{"formula": "CaPb2I6 (calcium lead iodide)", "sg": "R-3m", "xc": "r²SCAN+rVV10", "bulk modulus [GPa]": 14}
{"formula": "Tm2YbS4 (thulium ytterbium sulfide)", "sg": "Pnma", "xc": "r2SCAN", "bulk modulus [GPa]": 74}
{"formula": "RbNdP4O12", "sg": "C2/c", "xc": "r2SCAN", "bulk modulus [GPa]": 32}
{"formula": "BaPt2S3 (barium platinum sulfide)", "sg": "P41212", "xc": "r2SCAN", "bulk modulus [GPa]": 71}
{"formula": "Pd-Pt-In compound Pd3Pt4In2", "sg": "C2/m", "xc": "r2SCAN", "bulk modulus [GPa]": 197}
{"formula": "V-Fe-Ru compound V6FeRu", "sg": "Cmmm", "xc": "r2SCAN", "bulk modulus [GPa]": 173}
{"formula": "V-Mo-Ru compound V3MoRu2", "sg": "Cmmm", "xc": "r2SCAN", "bulk modulus [GPa]": 262}
{"formula": "Mg-Pd-Zn compound Mg5Pd2Zn5", "sg": "Immm", "xc": "r2SCAN", "bulk modulus [GPa]": 75}
{"formula": "Sr2CoIrO6 (strontium cobalt iridium oxide)", "sg": "P-1", "xc": "r²SCAN+U", "bulk modulus [GPa]": 146}
{"formula": "Zr2RhIr", "sg": "Cmcm", "xc": "r2SCAN", "bulk modulus [GPa]": 185}
{"formula": "C16 Zr2Ni", "sg": "I4/mcm", "xc": "r2SCAN", "bulk modulus [GPa]": 123, "measured": "bulk modulus 119 GPa (CuAl2 type (C16), extrapolated to 0 K)"}
{"formula": "V-Fe-Pt compound V2Fe3Pt3", "sg": "Pmmm", "xc": "r2SCAN", "bulk modulus [GPa]": 190}
{"formula": "Sc-Ir-Zn compound Sc4Ir3Zn", "sg": "R-3m", "xc": "r2SCAN", "bulk modulus [GPa]": 150}
{"formula": "La2IrPd3Si4 (lanthanum iridium palladium silicide)", "sg": "P-4m2", "xc": "r2SCAN", "bulk modulus [GPa]": 134}
{"formula": "Ba-Sr-Au-In compound BaSrAu2In2", "sg": "P-3m1", "xc": "r2SCAN", "bulk modulus [GPa]": 42}
{"formula": "Sr4OBr6", "sg": "P63mc", "xc": "r²SCAN+rVV10", "bulk modulus [GPa]": 36}
{"formula": "silver cyanate", "sg": "P21/m", "xc": "r²SCAN+rVV10", "bulk modulus [GPa]": 25}
{"formula": "Ba2YB18 (barium yttrium boride)", "sg": "P4/mmm", "xc": "r2SCAN", "bulk modulus [GPa]": 161}
{"formula": "Lu8Te (lutetium telluride)", "sg": "P-62m", "xc": "r2SCAN", "bulk modulus [GPa]": 52}
{"formula": "CaPdZnGe2 (calcium palladium zinc germanide)", "sg": "I-4m2", "xc": "r2SCAN", "bulk modulus [GPa]": 86}
{"formula": "LaNi2GeN", "sg": "Cmcm", "xc": "r2SCAN", "bulk modulus [GPa]": 148}
{"formula": "K2PbO3", "sg": "P63/mcm", "xc": "r2SCAN", "bulk modulus [GPa]": 69}
{"formula": "LiGdCl4 (lithium gadolinium chloride)", "sg": "I41/a", "xc": "r2SCAN", "bulk modulus [GPa]": 42}
{"formula": "SrCa2AsN", "sg": "P4/mmm", "xc": "r2SCAN", "bulk modulus [GPa]": 61}
{"formula": "Mg4Au5Sb", "sg": "P4/mmm", "xc": "r2SCAN", "bulk modulus [GPa]": 89}
{"formula": "Ba4TiN4 (barium titanium nitride)", "sg": "P-1", "xc": "r2SCAN", "bulk modulus [GPa]": 57}
{"formula": "Y-Sc-Mg-Pt compound YSc2MgPt2", "sg": "P-3m1", "xc": "r2SCAN", "bulk modulus [GPa]": 88}
{"formula": "BaZn2O3 (barium zinc oxide)", "sg": "Immm", "xc": "r2SCAN", "bulk modulus [GPa]": 128}
{"formula": "BaIr4Se8 (barium iridium selenide)", "sg": "C2/m", "xc": "r2SCAN", "bulk modulus [GPa]": 98}
{"formula": "Zr-In-Sn compound Zr9In2Sn", "sg": "P4/mmm", "xc": "r2SCAN", "bulk modulus [GPa]": 102}
{"formula": "Cr2PdC (chromium palladium carbide)", "sg": "R3m", "xc": "r2SCAN", "bulk modulus [GPa]": 155}
{"formula": "Mg-Sn compound MgSn", "sg": "R-3m", "xc": "r2SCAN", "bulk modulus [GPa]": 50}